First-principles data

crystal & space group & system & theory & remark & result \\
\hline
Ga2PtLa & - & (001)-oriented film, thickness ≈ 9 Å, indices referred to the ordered cell & r2SCAN & - & electronic DOS in a window of about ±0.2 eV centered on the Fermi energy 0.919 states/eV per atom \\
cubic Al3Np & Pm-3m & La substitutional on Np, 1 in every 8 substituted & r2SCAN & doubtful: the moment doesn't fit the electron count, so bands are partly filled on this k-mesh & computed energy of the lowest unoccupied state relative to the highest occupied state 0.000 eV \\
cubic NpN(001) surface & Fm-3m & 19.2 Å thick & PET-OMat-S (machine-learned potential) & - & surface energy γ 1.1 J m-2 \\
monoclinic In2Zn5Te4Se4 & C2 & - & r2SCAN & - & volume 28 Å³ per atom \\
triclinic Sc3S4 & P-1 & - & BEEF-vdW & - & electronic DOS in a window of about ±0.4 eV centered on the Fermi energy 0.332 states/eV per atom \\
orthorhombic MgSr2Sb2 & Cmc21 & - & r2SCAN & - & ΔH_f -1.1 eV atom⁻¹ \\
Ca5MnSe6 & C2/m & - & r2SCAN & - & lattice constant a 7.174 Å; unit-cell parameter b 12.43 Å; c-axis lattice parameter 7.172 Å \\
CaMgP2Se6 & R3 & sheet, 1 layer & LDA & - & IP 6.4 eV \\
TiTaMo2 & Cmcm & (001) surface, 4.5 Å film & HSE12 & - & work function φ 4.7 eV \\
NiAs-type CuSn & - & Al substitutional on Sn, 1 in every 16 substituted & AM05 & - & electronic DOS in a window of about ±0.4 eV centered on the Fermi energy 0.298 states/eV per atom \\
tetragonal SnY5Te4 & I4/m & neutral Y on the Te site, calculated in a cell of 30 atoms & r2SCAN & - & electronic DOS in a window of about ±0.4 eV centered on the Fermi energy 0.483 states/eV per atom \\
D019 SnTi3 & P63/mmc & Pb substitutional on Sn, 16.7% Pb doping & r2SCAN & - & electronic DOS in a window of about ±0.4 eV centered on the Fermi energy 1.125 states/eV per atom \\
hexagonal Hg3Eu & P63/mmc & - & PET-OMat-S (machine-learned potential) & not the ground state & ΔH_f -0.4 eV atom⁻¹ \\
monoclinic Zn2Ag2Au3 & C2/m & - & r2SCAN+D3(BJ)-ATM+SOC & - & electronic DOS in a window of about ±0.2 eV centered on the Fermi energy 0.259 states/eV per atom \\
Ge5Si2C9 & P1 & Sb substituting for Ge (site 2 of 5), 1 in 15 & r2SCAN+SOC & - & electronic DOS in a window of about ±0.4 eV centered on the Fermi energy 0.152 states/eV per atom \\
Ta3Si & I-4 & (110) surface, 14.4 Å film & TASK & - & electronic DOS in a window of about ±0.2 eV centered on the Fermi energy 0.577 states/eV per atom \\